Calculated properties

F solute at the CSL-matched Rh(111)‖Ti(0001) interface, most stable solute site, one solute atom every 1.00 nm², 16:13 match of surface cells, rotated 13.9°, Ti strained 1.6% and 1.6% in-plane; r2SCAN meta-GGA (remark: an idealized interface, with no sites tried inside the Ti; a lower structure may exist); shortest F-Ti distance from the solute 2.00 Å; Hirshfeld magnetic moment of the F solute 0.00 μB; Voronoi volume of the F solute 11.8 Å³
F-segregated Rh(111)/TiN(001) coincidence interface, most favorable segregation site, 1 solute per 1.00 nm², supercell with 16:11 surface cells, rotation angle 4.3°, in-plane strains in TiN of 2.4% and -0.8%; r2SCAN meta-GGA (remark: an idealized interface, with no sites tried inside the TiN); shortest F-Ti distance from the solute 1.93 Å; shortest F-Rh distance from the solute 2.47 Å; Bader charge of the F solute -0.76 e; Voronoi volume of the F solute 14.2 Å³